Q: What does PBEsol give for AgWHf₂ (P4/mmm)?
A: The density of electronic states g(E) within roughly 0.2 eV on either side of the Fermi level is 0.791 states/eV per atom, the mean Fermi speed is 4.237 10⁵ m/s, the G_Hill is 53.45 GPa, the polycrystalline Young's modulus (Hill) is 142.9 GPa, the elastic modulus C11 is 225.3 GPa and the elastic modulus C12 is 129.3 GPa.

Q: What does optB88-vdW give for MnP-type palladium monosilicide (Pnma)?
A: The density of electronic states g(E) within roughly 0.2 eV on either side of the Fermi level is 0.281 states/eV per atom.

Task: estimate the LDA result for SnCGeSi₅ (Pmm2) ([001]–[010] shear strain: +2.25%).
Answer: density of electronic states g(E) within roughly 0.2 eV on either side of the Fermi level 0.076 states/eV per atom

Task: estimate the rev-vdW-DF2 result for AuScMg₂ (F4̄3m).
Answer: density of electronic states g(E) within roughly 0.2 eV on either side of the Fermi level 0.501 states/eV per atom and mean Fermi speed 4.393 10⁵ m/s

Q: What does HSE12 give for ZnRu₃V₂ (P4/mmm) (-2.4% strain along the [001] axis, no transverse cell relaxation) (remark: doubtful: the k-mesh, or the interpolation on it, may be too coarse)?
A: The density of electronic states g(E) within roughly 0.2 eV on either side of the Fermi level is 0.276 states/eV per atom.

Task: estimate the r²SCAN result for Ga₃Sc (Fm3̄m).
Answer: density of electronic states g(E) within roughly 0.2 eV on either side of the Fermi level 0.647 states/eV per atom and mean Fermi speed 7.214 10⁵ m/s

Q: What does PBEsol give for CuV₅ (Cmmm)?
A: The density of electronic states g(E) within roughly 0.2 eV on either side of the Fermi level is 1.209 states/eV per atom, the G_Hill is 55.99 GPa, the polycrystalline Young's modulus (Hill) is 153.1 GPa, the νH is 0.367, the longitudinal sound speed in the polycrystalline material is 6.200 km/s and the polycrystalline transverse sound velocity is 2.839 km/s.

Task: estimate the LDA result for GaAl₂CuLa (I4mm) ((001) in-plane biaxial strain of +3%, no out-of-plane cell relaxation).
Answer: density of electronic states g(E) within roughly 0.2 eV on either side of the Fermi level 0.286 states/eV per atom, E_strained − E_unstrained 19.82 meV atom⁻¹ and average of the two in-plane principal stresses (tension taken as positive) 5.422 GPa

Q: What does r2SCAN+rVV10 give for AlPt₂V (Fm3̄m)?
A: The density of electronic states g(E) within roughly 0.2 eV on either side of the Fermi level is 0.635 states/eV per atom, the mean Fermi speed is 4.709 10⁵ m/s, the spin polarization near the Fermi level is 28.10 % and the maximum spin magnetic moment on a single atom is 1.981 μ_B.

Q: What does LDA give for NiCuHf₂ (Amm2) (in the Hf₂PtNi lattice)?
A: The density of electronic states g(E) within roughly 0.2 eV on either side of the Fermi level is 1.042 states/eV per atom and the mean Fermi speed is 2.205 10⁵ m/s.

Q: What does r²SCAN give for GaCu₄Fe₃ (P4/mmm)?
A: The density of electronic states g(E) within roughly 0.2 eV on either side of the Fermi level is 0.632 states/eV per atom, the spin polarization near the Fermi level is -50.80 % and the maximum spin magnetic moment on a single atom is 3.061 μ_B.

Q: What does r²SCAN give for Ta3NbVN5 (P3m1)?
A: The density of electronic states g(E) within roughly 0.2 eV on either side of the Fermi level is 0.050 states/eV per atom.